DFT results

rigid-ion Morse (force field) gives tetragonal BaO$_{6}$SrTi$_{2}$ [P4/mmm] (ordered, space group P4/mmm, 67% unlike pairs) an energy relative to the P4/mmm ordering with 33% unlike pairs of 2.659 meV atom⁻¹.
r2SCAN meta-GGA predicts that TiNbCo6 [P4/mmm] has a V/N of 11 Å³/atom.
GGA-PBE gives InAuP2 [P-4m2] a DOS within ~0.2 eV of E$_{F}$ of 0.230 states/eV per atom, a ⟨v$_{F}$⟩ of 6.100 10⁵ m/s, a shear modulus (VRH average) of 22.79 GPa, an E$_{Hill}$ of 60.97 GPa, an elastic stiffness coefficient c$_{11}$ of 159.8 GPa and an elastic stiffness coefficient c$_{12}$ of 47.24 GPa.
GFN1-xTB (tight binding) gives rhombohedral Mo$_{6}$S$_{8}$Sn [R-3] (ε = +1.6% along [0001], all other strain components zero) a DOS within ~0.4 eV of E$_{F}$ of 0.602 states/eV per atom, an E$_{strained}$ − E$_{unstrained}$ of 2.817 meV atom⁻¹ and a tension-positive uniaxial stress of 2.964 GPa.